Calculated properties

Task: estimate the PBE result for hafnium nitride (HfN) [No. 225] (in the TiN lattice).
Answer: density of states within about 0.2 eV of the Fermi level 0.251 states/eV per atom, mean Fermi velocity 12.51 10⁵ m/s, shear modulus (Hill average) 260.4 GPa, Young's modulus (Hill average) 680.6 GPa, elastic constant C11 1333 GPa and elastic constant C12 214.1 GPa
In experiments on unstrained HfN (cubic, Fm-3m), the shear modulus is 202 GPa. In experiments on unstrained HfN (rock salt, Fm-3m), the Young's modulus is 411 GPa.

Q: What does AM05 give for Cr<sub>4</sub>MgCoO<sub>8</sub> [No. 216] (remark: not the ground state)?
A: The largest spin moment on one atom is 2.802 μB.

Q: What does PET-MAD-S 1.6 (machine-learned potential) give for ordered Si<sub>0.5</sub>Ge<sub>0.25</sub>Sn<sub>0.25</sub> [No. 25]?
A: The lowest optical phonon at the zone centre (negative if imaginary) is 89.90 cm⁻¹.

Task: estimate the PET-MAD-S 1.6 (machine-learned potential) result for AlB2-type yttrium diboride [No. 191] ((0001) in-plane biaxial strain of +2%).
Answer: lowest optical phonon at the zone centre (negative if imaginary) 325.9 cm⁻¹

Task: estimate the rSCAN result for SnGeBi2Te5 [R3m] (remark: doubtful: it includes the strain energy of another functional's geometry).
Answer: formation energy -0.2 eV per atom

Q: What does PBE give for a 2D form of chromium triiodide (CrI<sub>3</sub>)?
A: The ionization energy is 5.6 eV.

Task: estimate the PBE result for ordered Mg<sub>0.5</sub>Cd<sub>0.5</sub>Te [No. 115].
Answer: volume 35 Å³ per atom

Task: estimate the LDA result for TiCaNP [No. 160] (in the CaHfNP lattice).
Answer: density of states within about 0.2 eV of the Fermi level 0.229 states/eV per atom and mean Fermi velocity 4.375 10⁵ m/s

Q: What does rVV10 give for SnHfSe<sub>2</sub>Te<sub>2</sub> [No. 156] (in the HfPtSe<sub>2</sub>Te<sub>2</sub> lattice)?
A: The density of states within about 0.2 eV of the Fermi level is 0.269 states/eV per atom.

Q: What does PBE give for WNb<sub>2</sub>CN<sub>2</sub> [No. 156]?
A: The density of states within about 0.2 eV of the Fermi level is 0.182 states/eV per atom.

Task: estimate the r2SCAN+rVV10 result for ordered WGe<sub>0.5</sub>Si<sub>0.5</sub>O<sub>4</sub> [No. 35].
Answer: density of states within about 0.4 eV of the Fermi level 0.258 states/eV per atom

Q: What does PBE give for ZnZr<sub>4</sub>GeC<sub>2</sub> [No. 187] (ε_[11-20] = -1.2%, uniaxial)?
A: The volume is 17 Å³ per atom.

Q: What does PBE give for GaSc<sub>2</sub>N<sub>3</sub> [No. 164]?
A: The lowest optical phonon at the zone centre (negative if imaginary) is 108.7 cm⁻¹ and the mean electronic relative permittivity is 9.708.

Task: estimate the LAK result for ordered PtPdGe<sub>0.5</sub>Si<sub>1.5</sub> [No. 6].
Answer: density of states within about 0.2 eV of the Fermi level 0.225 states/eV per atom

Q: What does SevenNet-l3i5 (machine-learned potential) give for NbGe2 [I4/mmm]?
A: The bulk modulus is 133 GPa.

Q: What does PBE+D3(BJ) give for SbSBr [Pnma] (-1% biaxial strain in the (010) plane)?
A: The longest distance from Sb to its first shell of neighbours is 2.943 Å and the strain normal to the (010) plane is 0.484 %.